Calculations on a gallium substitutional on mercury (site 2 of 2) in CdHg2Se3 [Cc, monoclinic] (site fraction 1/12) with HSE06 hybrid DFT yield a calculated largest Eg near the Fermi energy of 0.314 eV and a calculated energy separation between the highest filled and lowest empty states of 0.000 eV.
With HSE06 hybrid DFT, we obtain for Ca3Ga2Ge2 [Immm] a D(E) averaged from about 0.2 eV below to about 0.2 eV above EF of 0.208 states/eV per atom.